Simulation summary

RPBE on rescaled r²SCAN geometries gives B bound to the Nb vacancy in NbSi<sub>2</sub> in P6<sub>2</sub>22 (nearest neighbors of B: 4 Si) (remark: not checked against measurements) a binding energy of interstitial B to the vacancy (positive if they attract, without zero-point energy) of 0.52 eV and a binding energy of interstitial B to the vacancy (positive if they attract, with zero-point energy from r2SCAN) of 0.51 eV.
r2SCAN gives B bound to the Ru vacancy in Ru<sub>2</sub>Al<sub>3</sub> in I4/mmm (4 Ru and 1 Al around B, with one Al hop giving V_Al + Al_Ru) (remark: not checked against measurements) a binding energy of interstitial B to the vacancy (positive if they attract, without zero-point energy) of 1.32 eV and a binding energy of interstitial B to the vacancy (positive if they attract, with zero-point energy) of 1.35 eV.